Calculated properties

Sr2WN3 in P-1, conduction-band electrons | HSE06+SOC | highest power factor over relaxation time (300 K): 7.0 ×10¹⁰ W/(m K² s) | highest power factor over relaxation time (600 K): 19 ×10¹⁰ W/(m K² s) | highest power factor over relaxation time (900 K): 30 ×10¹⁰ W/(m K² s)
Y2Mo2O7 in I4_1/a | r2SCAN+U | specific heat at 300 K: 0.455 J/(g K)
CaMn2SnO6 in R3 | r2SCAN+U and HSE06 | largest shear thickness coupling k2: 2.8 % | largest clamped film e31f: 0.37 C/m² | largest harvesting figure: 1.1 GPa
Ag2GeSiS4 in Pmn21 | r2SCAN (remark: signs depend on the cell's orientation) | Pockels coefficient (r51): 9.80 pm/V | Pockels coefficient (r13): 1.38 pm/V | Pockels coefficient (r42): 1.37 pm/V | Pockels coefficient (r33): -1.27 pm/V | Pockels coefficient (r23): 1.03 pm/V
In4Sb2S9 in P-3c1, at 300 K | r2SCAN | lattice thermal conductivity (a): 1.1 W/(m K) | lattice thermal conductivity (b): 1.1 W/(m K) | lattice thermal conductivity (c): 1.4 W/(m K)
Zn3BeTe4 in I-42m | r2SCAN+rVV10 | energy above hull: 6 meV/atom | cohesive energy: 2.88 eV/atom | density: 5.59 g/cm³ | formation energy with spin-orbit coupling: -0.500 eV/atom
γ-CuTi-type ZrAg | r2SCAN | resistivity at 300 K (a): 15 μΩ cm | resistivity at 300 K (c): 18 μΩ cm
1T-ZrTe2 in P-3m1 | r2SCAN+SOC (remark: The undoped crystal's own electrons and holes change the coefficient by 10 μV/K or more up to 10²⁰ per cm³ at 300 K, up to 10²¹ at 600 K and up to 10²¹ at 900 K, and the second set's often at heavier doping and lower temperature too. Those values, of which some even have their sign reversed, hang on the overlap, and on giving electrons and holes the same relaxation time. r2SCAN can close a real gap. HSE06 gives these bands no gap) | undoped Seebeck coefficient (a, 300 K): -20 μV/K | undoped Seebeck coefficient (a, 600 K): -36 μV/K | undoped Seebeck coefficient (a, 900 K): -44 μV/K | undoped Seebeck coefficient (c, 300 K): 3 μV/K | undoped Seebeck coefficient (c, 600 K): 10 μV/K | undoped Seebeck coefficient (c, 900 K): 19 μV/K
La2O2(O2) in Amm2 | r2SCAN | electron Frohlich coupling: 2.61 | electron polaron binding: 155 meV | electron polaron mass: 1.4 m_e | hole Frohlich coupling: 3.47 | hole polaron binding: 209 meV | hole polaron mass: 3.2 m_e
CsMgAs in P4/nmm | r2SCAN | rms displacement along one axis (Mg, 0 K): 5.9 pm | rms displacement along one axis (Mg, 300 K): 10.7 pm | rms displacement along one axis (As, 0 K): 4.4 pm | rms displacement along one axis (As, 300 K): 10.1 pm | rms displacement along one axis (Cs, 0 K): 4.7 pm | rms displacement along one axis (Cs, 300 K): 13.4 pm
BiFe2InO6 in R3, at 600 K | r2SCAN+U | lattice thermal conductivity (a): 2.6 W/(m K) | lattice thermal conductivity (b): 2.6 W/(m K) | lattice thermal conductivity (c): 2.2 W/(m K)
Mg3VO4 in P2/c, at 600 K | r2SCAN+U | frequency below which heat is carried in 100 nm grains (50%): 174 cm-1 | frequency below which heat is carried in 100 nm grains (90%): 347 cm-1
half-Heusler DyPdBi | r2SCAN | rms displacement along one axis at 298 K (Dy): 0.080 Å | rms displacement along one axis at 298 K (Pd): 0.089 Å | rms displacement along one axis at 298 K (Bi): 0.078 Å
MgHfPd2Bi2 in I-42d | r2SCAN+SOC (remark: The undoped crystal's own electrons and holes change the coefficient by 10 μV/K or more up to 10¹⁹ per cm³ at 300 K, up to 10²⁰ at 600 K and up to 10²⁰ at 900 K, and the second set's often at heavier doping and lower temperature too. Those values hang on the overlap, and on giving electrons and holes the same relaxation time. HSE06 gives these bands no gap) | undoped carriers of each sign (300 K): 1.2e+19 per cm³ | undoped carriers of each sign (600 K): 4.1e+19 per cm³ | undoped carriers of each sign (900 K): 9e+19 per cm³
NiCr2O4 in Ima2, at 600 K | r2SCAN+U | frequency below which heat is carried (50%): 97 cm-1 | frequency below which heat is carried (90%): 290 cm-1
MoTeSe in R3m | r2SCAN+rVV10 and r2SCAN | electron Frohlich coupling: 0.062 | electron polaron binding: 1.7 meV | electron polaron mass: 0.58 m_e | hole Frohlich coupling: 0.086 | hole polaron binding: 2.4 meV | hole polaron mass: 1.1 m_e
magnesium indium oxide (MgIn2O4) in Imma | r2SCAN | rms displacement along one axis at 298 K (Mg): 0.076 Å | rms displacement along one axis at 298 K (In): 0.068 Å | rms displacement along one axis at 298 K (O): 0.077 Å
SrAl2C2 in P-3m1 | r2SCAN | electron Frohlich coupling: 0.666 | electron polaron binding: 40 meV | electron polaron mass: 0.43 m_e | hole Frohlich coupling: 0.888 | hole polaron binding: 53 meV | hole polaron mass: 0.96 m_e
Bi3InO6 in R-3, free holes | HSE06+SOC | Seebeck coefficient at 900 K (doping 1e+18 per cm³): 803 μV/K | Seebeck coefficient at 900 K (doping 1e+19 per cm³): 604 μV/K | Seebeck coefficient at 900 K (doping 1e+20 per cm³): 406 μV/K | Seebeck coefficient at 900 K (doping 1e+21 per cm³): 207 μV/K
Ag2MgF8 in P2_1/c | r2SCAN | isochoric specific heat at 298 K: 0.580 J/(g K)
gallium niobate (GaNbO4) in I-4, free holes | r2SCAN+SOC (remark: The holes are so heavy that they may hop rather than move in bands, which the calculation assumes) | highest power factor over relaxation time (300 K): 24 ×10¹⁰ W/(m K² s) | highest power factor over relaxation time (600 K): 30 ×10¹⁰ W/(m K² s) | highest power factor over relaxation time (900 K): 30 ×10¹⁰ W/(m K² s)
BaSrCaSeO6 in F-43m, at 300 K | r2SCAN | lattice thermal conductivity: 1.7 W/(m K) | isotopically pure lattice thermal conductivity: 1.7 W/(m K) | lattice thermal conductivity in 100 nm grains: 1.5 W/(m K) | lattice thermal diffusivity: 0.69 mm²/s | isochoric heat capacity: 2.44 MJ/(m³ K) | heat capacity weighted anharmonic linewidth percent of frequency: 4.5
phe-beryllium phosphorus nitride, at 600 K | r2SCAN | lattice thermal conductivity: 33 W/(m K) | isotopically pure lattice thermal conductivity: 33 W/(m K) | lattice thermal conductivity in 100 nm grains: 16 W/(m K) | lattice thermal diffusivity: 9.3 mm²/s | isochoric heat capacity: 3.58 MJ/(m³ K) | heat capacity weighted anharmonic linewidth percent of frequency: 0.61
Ta2Co in I4/mcm | r2SCAN | rms displacement along one axis at 0 K (Ta): 0.029 Å | rms displacement along one axis at 0 K (Co): 0.038 Å